First-principles data

compound & symmetry & functional & volume [Å³/atom] \\
\hline
AgAu2Ba3Mg6Pt3 & Fmm2, No. 42 & r²SCAN & 24.1 \\